crystal & symmetry & case & theory & remark & result & measured \\
\hline
CdSc$_4$P$_4$S & R3m, #160 & - & PBE0 & - & calculated minimum direct energy gap 2.950 eV & - \\
Cs$_2$Na$_2$OAt$_2$ & I4/mmm, #139 & - & PBE0 & - & calculated minimum direct energy gap 3.055 eV; VRH shear modulus G 4.46 GPa; Young's modulus (Voigt–Reuss–Hill average) 11.79 GPa; C$_{11}$ 22.07 GPa; C$_{12}$ 21.25 GPa; C$_{13}$ 2.30 GPa & - \\
TlHF$_2$ & R-3m, #166 & uniaxial strain ε = +1% along [0001] & hybrid DFT (HSE06) & - & calculated minimum direct energy gap 5.647 eV & - \\
CaPbTi$_2$O$_6$ (calcium lead titanium oxide) & Amm2, #38 & - & DFT (PBEsol) & - & calculated minimum direct energy gap 2.124 eV & - \\
AgAl$_3$As$_2$Te$_2$ & P-4m2, #115 & ε$_{biax}$ = +1.6% in the (100) plane & hybrid DFT (HSE06) & - & calculated minimum direct energy gap 1.522 eV & - \\
CdSnP$_2$ chalcopyrite & - & - & DFT (LDA) & - & calculated minimum direct energy gap 0.188 eV & band gap = 1.17 eV (chalcopyrite) \\
beta-Y$_2$Si$_2$O$_7$ & - & ε$_{biax}$ = +1.5% in the (100) plane & M05-2X & - & calculated minimum direct energy gap 9.543 eV & - \\
Sn3PbSi2 & Imm2 & on the lattice of Sn3GeSi2 & HISS & - & calculated minimum direct energy gap 0.547 eV & - \\
ZnHgSn2O6 & R3 & on the lattice of ZnHgPb2O6 & GW (G0W0@r2SCAN) & - & calculated minimum direct energy gap 1.073 eV & - \\
SrLaSbS & R3m, #160 & - & HISS+SOC & - & calculated minimum direct energy gap 1.277 eV & - \\
LiNbO3-type ZnSnO$_3$ & R3c, #161 & +4.5% axial strain along [1-100] at fixed cross-section & DFT (LDA) & - & calculated minimum direct energy gap 1.045 eV & unstrained ZnSnO3 (R3c): band gap = 3.4 eV \\
CaAg2SeTe & P3m1 & on the lattice of SrAg2SeTe & HSE03 & - & calculated minimum direct energy gap 0.961 eV & - \\
Rb2K3LiO2Te & Pmm2 & - & r2SCAN+D4 & - & calculated minimum direct energy gap 1.253 eV & - \\
ScGaN2 & Cm & -2% uniaxial strain along [010] & hybrid DFT (HSE06) & - & calculated minimum direct energy gap 3.178 eV; energy relative to the unstrained structure 3.279 meV/atom; uniaxial stress σ (positive in tension) -4.252 GPa & - \\
Ba$_2$CN$_2$BrI & Cm, #8 & - & PBE0 & - & calculated minimum direct energy gap 5.865 eV & - \\
Pb$_4$HgSe$_3$Te$_2$ & R3m, #160 & - & hybrid DFT (HSE06) & doubtful: the cells may differ in a second way, such as a distortion that only some of them made, so their differences needn't come from the stated change & calculated minimum direct energy gap 1.058 eV & - \\
rhombohedral WS$_2$ & - & under +3% shear between [1-100] and [11-20] & GFN1-xTB (tight binding) & - & calculated minimum direct energy gap 2.000 eV & unstrained WS2 (3R, R3m): smallest direct gap = 2.06 eV (77 K, A exciton transition energy, exciton binding not added) \\
In$_4$AlSb$_5$ (indium aluminum antimonide) & Imm2, #44 & - & hybrid DFT (HSE06) & - & calculated minimum direct energy gap 0.634 eV & - \\
CsSrH$_2$F & P4/mmm, #123 & under biaxial strain of +3% in the (001) plane, other dimensions fixed & MN15 & - & calculated minimum direct energy gap 5.161 eV & - \\
Sr$_2$SnO$_2$SeS & Cm, #8 & - & r2SCAN+SOC & - & calculated minimum direct energy gap 2.614 eV & - \\
beta-ZrMo$_2$O$_8$ & - & -2.4% axial strain along [010] at fixed cross-section & DFT (r2SCAN) & - & calculated minimum direct energy gap 3.413 eV & - \\
PbCl$_4$ (lead chloride) & C2/c, #15 & at 1.5 gigapascals & evGW@r2SCAN & - & calculated minimum direct energy gap 4.070 eV & - \\
SrCaNCl & R3m & - & GW (G0W0@r2SCAN) & - & calculated minimum direct energy gap 3.601 eV & - \\
SnSi$_5$ (tin silicide) & I-4m2, #119 & - & hybrid DFT (HSE06) & - & calculated minimum direct energy gap 0.953 eV & - \\